Relaxed structures from a DFT study of Ru on Zr's site at the I2 stacking fault on (0001) in Zr (P63/mmc)

They can include metastable forms and reference structures, such as a clean host or a free molecule. Learned potentials proposed many of the starting structures, and made any amorphous part.

A guest at one site (RuZr119), relaxed in r2SCAN:
120
Lattice="9.7341 -5.62 0 0 11.24 0 -1.6224 -0.9367 25.819" pbc="T T T"
Zr 1.557 -0.899 2.438
Zr 6.489 -3.746 2.536
Zr 4.848 -0.931 2.533
Zr 0.018 1.821 2.468
Zr 1.608 4.658 2.549
Zr 8.166 4.694 2.466
Zr 3.229 7.504 2.533
Zr 8.11 -0.948 2.556
Zr 3.259 1.89 2.572
Zr 6.503 1.895 2.55
Zr 4.876 4.688 2.554
Zr -0.008 7.472 2.573
Zr 0.011 -0.01 5.04
Zr 4.879 -2.819 5.111
Zr 8.127 -2.823 5.103
Zr 3.217 -0.016 5.096
Zr 6.479 0.003 5.107
Zr 1.602 2.808 5.116
Zr 4.859 2.809 5.133
Zr 8.1 2.824 5.116
Zr -0.005 5.624 5.132
Zr 3.235 5.623 5.105
Zr 6.504 5.61 5.102
Zr 1.622 8.458 5.098
Zr 6.485 -3.749 7.707
Zr 1.611 -0.934 7.687
Zr 4.853 -0.934 7.698
Zr 8.099 -0.944 7.701
Zr -0.012 1.871 7.696
Zr 3.236 1.868 7.709
Zr 6.483 1.872 7.711
Zr 1.617 4.682 7.71
Zr 4.86 4.689 7.702
Zr 8.105 4.687 7.694
Zr -0.007 7.497 7.71
Zr 3.231 7.494 7.699
Zr 4.86 -2.813 10.296
Zr 8.106 -2.812 10.298
Zr -0.009 -0.004 10.286
Zr 3.237 -0.004 10.295
Zr 6.481 -0.006 10.294
Zr 1.615 2.807 10.298
Zr 4.858 2.807 10.301
Zr 8.105 2.807 10.3
Zr -0.009 5.617 10.3
Zr 3.237 5.619 10.297
Zr 6.48 5.615 10.296
Zr 1.614 8.429 10.297
Zr 8.117 -4.683 12.893
Zr 3.249 -1.871 12.894
Zr 6.494 -1.87 12.894
Zr 1.624 0.939 12.888
Zr 4.87 0.939 12.893
Zr 8.114 0.942 12.892
Zr 0.004 3.751 12.895
Zr 3.247 3.752 12.894
Zr 6.492 3.752 12.899
Zr 1.625 6.563 12.895
Zr 4.871 6.561 12.893
Zr 0.001 9.373 12.897
Zr 6.496 -3.746 15.487
Zr 1.627 -0.934 15.488
Zr 4.869 -0.938 15.492
Zr 8.112 -0.93 15.486
Zr 0.002 1.871 15.485
Zr 3.244 1.877 15.484
Zr 6.494 1.877 15.487
Zr 1.628 4.688 15.493
Zr 4.869 4.684 15.489
Zr 8.113 4.687 15.495
Zr 0.003 7.496 15.489
Zr 3.248 7.496 15.489
Zr 8.108 -4.686 18.092
Zr 3.238 -1.869 18.088
Zr 6.485 -1.878 18.085
Zr 1.62 0.935 18.077
Zr 4.868 0.938 18.074
Zr 8.112 0.944 18.078
Zr 0.001 3.747 18.075
Zr 3.247 3.754 18.086
Zr 6.492 3.754 18.092
Zr 1.617 6.561 18.088
Zr 4.869 6.557 18.079
Zr -0.007 9.373 18.096
Zr 8.11 -0.932 20.639
Zr 3.24 1.873 20.64
Zr 6.507 -3.757 20.668
Zr 1.599 -0.95 20.672
Zr 4.861 -0.931 20.665
Zr -0.017 1.873 20.653
Zr 6.479 1.889 20.654
Zr 1.616 4.688 20.666
Zr 4.886 4.675 20.668
Zr 8.126 4.674 20.728
Zr 0.002 7.522 20.671
Zr 3.258 7.486 20.659
Zr 3.228 -1.865 23.244
Zr 6.488 -1.884 23.223
Zr 8.105 0.916 23.204
Zr 1.637 0.955 23.205
Zr 4.883 0.959 23.228
Zr -0.012 3.723 23.228
Zr 3.255 3.753 23.223
Zr 1.608 6.568 23.245
Zr 4.865 6.559 23.24
Zr 8.13 -4.738 23.307
Zr 6.548 3.758 23.311
Zr -0.063 9.405 23.336
Ru 7.421 -6.157 25.803
Zr 6.414 -3.723 25.797
Zr 1.568 -0.871 25.795
Zr 4.863 -0.901 25.797
Zr 8.108 -0.94 25.796
Zr 0.008 1.818 25.796
Zr 3.246 1.878 25.797
Zr 6.54 1.891 25.797
Zr 1.588 4.666 25.797
Zr 4.809 4.736 25.796
Zr -0.085 7.506 25.795
Zr 3.188 7.525 25.796

A guest at one site (RuZr119), relaxed in r2SCAN:
120
Lattice="9.7341 -5.62 0 0 11.24 0 -1.6224 -0.9367 25.819" pbc="T T T"
Zr 0.005 1.807 2.44
Zr 1.59 -0.887 2.468
Zr 8.118 -0.948 2.534
Zr 1.623 4.673 2.534
Zr 8.153 4.734 2.466
Zr 0.004 7.501 2.538
Zr 6.472 -3.734 2.573
Zr 4.843 -0.928 2.551
Zr 3.271 1.886 2.573
Zr 6.503 1.887 2.555
Zr 4.898 4.692 2.551
Zr 3.238 7.505 2.557
Zr 0.001 0.022 5.041
Zr 4.873 -2.808 5.133
Zr 8.141 -2.816 5.099
Zr 3.237 -0.009 5.117
Zr 6.492 -0.002 5.106
Zr 1.599 2.803 5.097
Zr 4.866 2.811 5.134
Zr 8.115 2.837 5.103
Zr 0.002 5.643 5.112
Zr 3.247 5.617 5.108
Zr 6.501 5.61 5.117
Zr 1.623 8.458 5.104
Zr 6.494 -3.747 7.71
Zr 1.619 -0.938 7.697
Zr 4.868 -0.933 7.71
Zr 8.11 -0.941 7.7
Zr 0.002 1.87 7.688
Zr 3.241 1.876 7.71
Zr 6.495 1.872 7.703
Zr 1.622 4.678 7.699
Zr 4.868 4.686 7.712
Zr 8.116 4.683 7.695
Zr 0.001 7.498 7.708
Zr 3.237 7.494 7.702
Zr 4.865 -2.809 10.301
Zr 8.112 -2.81 10.298
Zr -0.003 0.001 10.287
Zr 3.243 0.002 10.298
Zr 6.49 0.001 10.297
Zr 1.62 2.812 10.296
Zr 4.865 2.811 10.302
Zr 8.108 2.812 10.297
Zr -0.001 5.622 10.297
Zr 3.241 5.622 10.295
Zr 6.488 5.622 10.301
Zr 1.622 8.433 10.299
Zr 8.123 -4.679 12.898
Zr 3.256 -1.865 12.897
Zr 6.502 -1.867 12.896
Zr 1.631 0.944 12.889
Zr 4.878 0.943 12.895
Zr 8.123 0.945 12.894
Zr 0.01 3.756 12.895
Zr 3.254 3.754 12.894
Zr 6.5 3.753 12.899
Zr 1.633 6.566 12.895
Zr 4.878 6.563 12.892
Zr 0.008 9.377 12.894
Zr 6.498 -3.738 15.49
Zr 1.627 -0.927 15.486
Zr 4.88 -0.927 15.493
Zr 8.121 -0.928 15.49
Zr 0.01 1.884 15.488
Zr 3.253 1.878 15.485
Zr 6.496 1.882 15.49
Zr 1.628 4.693 15.492
Zr 4.878 4.693 15.488
Zr 8.121 4.689 15.496
Zr 0.01 7.506 15.488
Zr 3.255 7.498 15.487
Zr 8.12 -4.685 18.097
Zr 3.251 -1.864 18.075
Zr 6.496 -1.873 18.089
Zr 1.625 0.943 18.078
Zr 4.88 0.942 18.087
Zr 8.118 0.946 18.08
Zr 0.006 3.747 18.089
Zr 3.252 3.754 18.075
Zr 6.502 3.752 18.093
Zr 1.622 6.563 18.086
Zr 4.878 6.561 18.079
Zr 0.001 9.372 18.093
Zr 3.247 1.877 20.64
Zr 3.253 7.499 20.639
Zr 6.52 -3.751 20.672
Zr 1.619 -0.943 20.654
Zr 4.873 -0.936 20.667
Zr 8.117 -0.913 20.66
Zr -0.019 1.868 20.673
Zr 6.497 1.903 20.669
Zr 1.629 4.683 20.665
Zr 4.881 4.675 20.655
Zr 8.116 4.709 20.729
Zr 0.004 7.521 20.669
Zr 3.223 -1.863 23.228
Zr 6.497 -1.883 23.246
Zr 1.65 0.949 23.205
Zr 8.117 0.943 23.241
Zr 4.883 0.951 23.224
Zr 0.003 3.737 23.245
Zr 3.277 3.757 23.229
Zr 1.617 6.57 23.224
Zr 4.85 6.57 23.205
Zr 8.119 -4.749 23.336
Zr 6.534 3.801 23.313
Zr -0.034 9.418 23.308
Zr 6.463 -3.82 25.796
Zr 3.244 -3.739 25.797
Zr 1.582 -0.894 25.797
Zr 4.84 -0.95 25.798
Zr 0.035 1.802 25.796
Zr 6.51 1.804 25.797
Zr 3.253 1.88 25.798
Zr -1.619 4.627 25.797
Zr 1.656 4.67 25.798
Zr 4.911 4.727 25.797
Zr -0.013 7.423 25.798
Ru -1.617 9.513 25.799

A guest at one site (RuZr119), relaxed in r2SCAN:
120
Lattice="9.7341 -5.62 0 0 11.24 0 -1.6224 -0.9367 25.819" pbc="T T T"
Zr 8.118 -2.818 0
Zr 0.005 5.61 0
Zr 3.214 0.055 0.064
Zr 1.67 2.773 0.09
Zr 4.797 2.8 0.065
Zr 6.48 -3.782 2.556
Zr 4.93 -0.961 2.555
Zr 8.155 -0.969 2.554
Zr 1.599 -0.881 2.559
Ru 3.921 1.473 2.589
Zr 0.038 1.807 2.558
Zr 6.535 1.82 2.555
Zr 1.694 4.671 2.557
Zr 4.802 4.668 2.559
Zr 8.097 4.678 2.556
Zr 0.02 7.509 2.557
Zr 3.235 7.497 2.556
Zr 3.211 0.054 5.042
Zr 1.671 2.77 5.009
Zr 4.79 2.795 5.034
Zr 4.851 -2.8 5.127
Zr 8.11 -2.815 5.107
Zr -0.035 -0.019 5.147
Zr 6.471 0 5.105
Zr 8.084 2.804 5.127
Zr -0.004 5.607 5.106
Zr 3.233 5.642 5.147
Zr 6.459 5.596 5.121
Zr 1.619 8.453 5.121
Zr 3.212 1.882 7.628
Zr 6.478 -3.76 7.694
Zr 1.624 -0.941 7.708
Zr 4.834 -0.928 7.693
Zr 8.075 -0.929 7.697
Zr 0.012 1.887 7.685
Zr 6.453 1.878 7.69
Zr 1.602 4.645 7.687
Zr 4.862 4.664 7.705
Zr 8.099 4.682 7.72
Zr -0.008 7.488 7.693
Zr 3.227 7.486 7.719
Zr 4.854 -2.812 10.285
Zr 8.098 -2.816 10.282
Zr -0.017 0 10.297
Zr 3.231 -0.001 10.285
Zr 6.475 -0.005 10.293
Zr 1.614 2.799 10.276
Zr 4.849 2.8 10.282
Zr 8.096 2.8 10.285
Zr -0.012 5.614 10.283
Zr 3.225 5.614 10.295
Zr 6.474 5.618 10.301
Zr 1.604 8.422 10.299
Zr 8.11 -4.678 12.89
Zr 3.244 -1.869 12.885
Zr 6.488 -1.875 12.884
Zr 1.62 0.937 12.886
Zr 4.864 0.938 12.884
Zr 8.113 0.937 12.886
Zr 0 3.744 12.882
Zr 3.244 3.746 12.883
Zr 6.487 3.744 12.885
Zr 1.618 6.555 12.89
Zr 4.863 6.56 12.89
Zr -0.004 9.368 12.888
Zr 6.488 -3.747 15.484
Zr 1.621 -0.936 15.482
Zr 4.867 -0.939 15.479
Zr 8.112 -0.94 15.48
Zr 0.001 1.873 15.485
Zr 3.243 1.871 15.48
Zr 6.488 1.871 15.48
Zr 1.619 4.682 15.477
Zr 4.865 4.682 15.48
Zr 8.109 4.684 15.48
Zr -0.004 7.494 15.483
Zr 3.241 7.495 15.483
Zr 8.105 -4.684 18.077
Zr 3.235 -1.873 18.075
Zr 6.484 -1.874 18.076
Zr 1.619 0.935 18.083
Zr 4.86 0.939 18.076
Zr 8.103 0.934 18.078
Zr -0.007 3.746 18.077
Zr 3.237 3.744 18.073
Zr 6.486 3.745 18.072
Zr 1.618 6.553 18.073
Zr 4.862 6.558 18.078
Zr -0.005 9.369 18.074
Zr 1.614 4.678 20.649
Zr 4.859 4.682 20.647
Zr 8.106 4.685 20.649
Zr -0.008 7.493 20.648
Zr 6.488 -3.751 20.66
Zr 1.618 -0.933 20.664
Zr 4.857 -0.936 20.65
Zr 8.109 -0.941 20.66
Zr -0.002 1.867 20.669
Zr 3.235 1.866 20.664
Zr 6.479 1.867 20.658
Zr 3.24 7.497 20.657
Zr 8.125 -4.67 23.25
Zr 3.216 -1.862 23.246
Zr 6.467 -1.867 23.237
Zr 4.838 0.947 23.246
Zr 8.108 0.933 23.245
Zr -0.012 3.717 23.249
Zr 3.245 3.73 23.232
Zr 6.484 3.747 23.219
Zr 1.613 6.552 23.219
Zr 4.863 6.552 23.244
Zr 0.008 9.367 23.233
Zr 1.599 0.946 23.307
Zr 3.235 -3.734 25.797
Zr 4.858 -0.939 25.812
Zr 6.467 1.867 25.798
Zr 1.618 4.704 25.781
Zr 4.839 4.66 25.804
Zr 8.086 4.667 25.781
Zr 0.001 7.52 25.804

A guest at one site (RuZr119), relaxed in r2SCAN:
120
Lattice="9.7341 -5.62 0 0 11.24 0 -1.6224 -0.9367 25.819" pbc="T T T"
Zr 1.618 2.808 0.013
Zr 8.089 -0.929 2.537
Zr 8.096 4.695 2.548
Zr 3.221 7.493 2.548
Zr 6.487 -3.766 2.571
Zr 1.633 -0.959 2.556
Zr 4.844 -0.918 2.564
Zr 0.037 1.892 2.604
Zr 6.458 1.874 2.566
Zr 1.618 4.633 2.605
Zr 4.888 4.677 2.555
Zr 0.011 7.496 2.57
Zr 3.213 1.887 2.652
Zr 4.866 -2.801 5.1
Zr 8.111 -2.812 5.114
Zr -0.015 -0.043 5.104
Zr 6.506 -0.019 5.112
Zr 8.097 2.795 5.1
Zr -0.006 5.612 5.114
Zr 3.268 5.642 5.104
Zr 3.229 0.02 5.168
Zr 4.834 2.802 5.169
Zr 6.471 5.589 5.167
Zr 1.633 8.45 5.167
Zr 1.72 2.743 5.385
Zr 6.42 -3.736 7.707
Zr 8.131 -0.959 7.703
Zr 4.857 -0.933 7.705
Zr 1.577 -0.753 7.731
Zr -0.147 1.806 7.675
Zr 6.471 1.863 7.705
Zr 4.675 4.615 7.731
Zr 8.071 4.651 7.721
Zr 1.598 4.827 7.674
Zr -0.054 7.532 7.708
Zr 3.242 7.528 7.72
Ru 3.842 1.515 8.075
Zr 1.802 2.696 9.899
Zr 6.464 0.002 10.249
Zr 4.889 -2.833 10.322
Zr 8.142 -2.834 10.288
Zr 3.285 -0.06 10.306
Zr -0.028 -0.013 10.322
Zr 4.93 2.79 10.305
Zr 8.132 2.785 10.322
Zr 0.025 5.59 10.289
Zr 3.23 5.636 10.321
Zr 6.47 5.603 10.256
Zr 1.618 8.439 10.257
Zr 1.62 0.983 12.801
Zr 0.046 3.718 12.785
Zr 3.201 3.722 12.799
Zr 8.075 -4.675 12.89
Zr 3.231 -1.87 12.88
Zr 6.491 -1.862 12.871
Zr 4.871 0.934 12.899
Zr 8.102 0.928 12.872
Zr 6.479 3.754 12.881
Zr 4.859 6.543 12.899
Zr 1.596 6.581 12.893
Zr 0.007 9.379 12.898
Zr 8.136 -0.951 15.436
Zr 0.005 1.878 15.442
Zr 1.62 4.674 15.441
Zr 6.482 -3.745 15.478
Zr 1.623 -0.909 15.452
Zr 4.874 -0.942 15.471
Zr 3.239 1.877 15.454
Zr 6.497 1.868 15.473
Zr 4.842 4.668 15.452
Zr 8.103 4.69 15.478
Zr -0.008 7.498 15.478
Zr 3.236 7.497 15.479
Zr 1.612 0.939 18.048
Zr -0.003 3.742 18.04
Zr 3.237 3.748 18.047
Zr 8.113 -4.679 18.062
Zr 3.237 -1.871 18.055
Zr 6.487 -1.869 18.053
Zr 4.857 0.938 18.061
Zr 8.106 0.93 18.056
Zr 6.48 3.749 18.055
Zr 1.614 6.551 18.061
Zr 4.863 6.551 18.059
Zr -0.002 9.365 18.057
Zr 6.486 -3.745 20.636
Zr 1.617 -0.932 20.633
Zr 4.863 -0.938 20.635
Zr 8.11 -0.941 20.63
Zr -0.003 1.874 20.64
Zr 3.237 1.872 20.635
Zr 6.484 1.873 20.637
Zr 1.614 4.683 20.631
Zr 4.86 4.681 20.635
Zr 8.105 4.684 20.634
Zr -0.006 7.493 20.639
Zr 3.238 7.493 20.637
Zr 8.107 -4.683 23.228
Zr 3.23 -1.875 23.218
Zr 6.487 -1.877 23.217
Zr 1.616 0.936 23.229
Zr 4.858 0.942 23.22
Zr 8.1 0.93 23.222
Zr -0.006 3.744 23.225
Zr 3.233 3.743 23.215
Zr 6.49 3.744 23.22
Zr 1.62 6.548 23.222
Zr 4.863 6.561 23.223
Zr -0.006 9.371 23.216
Zr 8.107 -6.547 25.805
Zr 6.491 -3.755 25.807
Zr 3.241 -3.743 25.808
Zr 1.616 -0.925 25.812
Zr 4.857 -0.935 25.784
Zr 3.229 1.866 25.813
Zr 6.481 1.869 25.809
Zr -1.617 4.68 25.805
Zr 1.608 4.674 25.806
Zr 4.855 4.683 25.788
Zr -0.009 7.498 25.789

A guest at one site (RuZr119), relaxed in r2SCAN:
120
Lattice="9.7341 -5.62 0 0 11.24 0 -1.6224 -0.9367 25.819" pbc="T T T"
Zr 3.247 1.874 2.55
Zr 6.49 -3.754 2.563
Zr 1.616 -0.932 2.568
Zr 4.872 -0.935 2.57
Zr 8.112 -0.941 2.562
Zr 0.001 1.865 2.568
Zr 6.498 1.876 2.573
Zr 1.627 4.686 2.57
Zr 4.873 4.689 2.573
Zr 8.115 4.685 2.592
Zr -0.006 7.497 2.563
Zr 3.241 7.495 2.562
Zr 4.854 -2.817 5.136
Zr 8.108 -2.816 5.132
Zr 3.23 -0.007 5.132
Zr 1.61 2.801 5.132
Zr 4.846 2.798 5.123
Zr -0.012 5.612 5.136
Zr 1.615 8.43 5.132
Zr -0.007 -0.004 5.198
Zr 6.484 -0.005 5.154
Zr 8.098 2.835 5.171
Zr 3.238 5.618 5.154
Zr 6.504 5.596 5.171
Zr 6.451 -3.738 7.696
Zr 8.094 -0.956 7.733
Zr 1.606 -0.928 7.711
Zr 4.817 -0.934 7.738
Zr 0 1.855 7.711
Zr 3.217 1.857 7.713
Zr 6.476 1.884 7.719
Zr 1.6 4.638 7.738
Zr 4.869 4.667 7.719
Zr -0.012 7.455 7.696
Zr 3.22 7.488 7.733
Zr 8.199 4.733 7.888
Zr 8.035 -2.884 10.276
Zr 4.795 -2.832 10.303
Zr 3.034 -0.063 10.323
Zr 6.402 -0.062 10.294
Zr 1.463 2.659 10.323
Zr 4.726 2.728 10.286
Zr 7.992 2.716 10.312
Zr -0.055 5.568 10.303
Zr 3.148 5.575 10.294
Zr 6.348 5.563 10.312
Zr 1.52 8.4 10.276
Ru 8.996 5.194 10.603
Zr 8.196 -4.663 12.822
Zr 6.593 3.806 12.844
Zr 0.06 9.429 12.822
Zr 6.555 -1.857 12.882
Zr 3.318 -1.845 12.908
Zr 1.698 0.98 12.915
Zr 4.931 0.978 12.872
Zr 8.175 0.959 12.896
Zr 0.062 3.796 12.908
Zr 3.313 3.781 12.872
Zr 1.67 6.605 12.882
Zr 4.919 6.6 12.896
Zr 6.548 -3.724 15.452
Zr 1.666 -0.905 15.466
Zr 4.92 -0.907 15.464
Zr 8.157 -0.91 15.482
Zr 0.05 1.895 15.466
Zr 3.273 1.89 15.465
Zr 6.529 1.91 15.456
Zr 1.674 4.715 15.464
Zr 4.919 4.699 15.456
Zr 8.154 4.707 15.462
Zr 0.049 7.533 15.452
Zr 3.291 7.519 15.482
Zr 8.145 -4.662 18.051
Zr 6.52 -1.859 18.06
Zr 3.28 -1.85 18.063
Zr 1.649 0.952 18.062
Zr 4.905 0.954 18.054
Zr 8.144 0.964 18.054
Zr 0.038 3.765 18.063
Zr 3.279 3.77 18.054
Zr 6.521 3.765 18.056
Zr 1.65 6.576 18.06
Zr 4.907 6.571 18.054
Zr 0.035 9.384 18.051
Zr 6.514 -3.736 20.632
Zr 1.645 -0.927 20.637
Zr 4.89 -0.921 20.639
Zr 8.136 -0.92 20.634
Zr 0.02 1.888 20.637
Zr 3.271 1.888 20.632
Zr 6.513 1.886 20.637
Zr 1.647 4.695 20.639
Zr 4.89 4.697 20.637
Zr 8.137 4.698 20.631
Zr 0.022 7.509 20.632
Zr 3.271 7.506 20.634
Zr 8.127 -4.677 23.221
Zr 3.261 -1.866 23.223
Zr 6.506 -1.865 23.218
Zr 1.64 0.947 23.214
Zr 4.884 0.946 23.22
Zr 8.127 0.946 23.218
Zr 0.015 3.757 23.223
Zr 3.261 3.756 23.22
Zr 6.505 3.756 23.223
Zr 1.638 6.567 23.218
Zr 4.882 6.565 23.218
Zr 0.013 9.377 23.221
Zr 3.256 -3.743 25.801
Zr 6.498 -3.742 25.798
Zr -1.615 -0.933 25.805
Zr 1.632 -0.933 25.797
Zr 4.877 -0.929 25.805
Zr 0.008 1.88 25.797
Zr 3.257 1.88 25.798
Zr 6.498 1.881 25.808
Zr -1.613 4.69 25.801
Zr 1.634 4.688 25.805
Zr 4.879 4.687 25.808
Zr 0.008 7.498 25.798
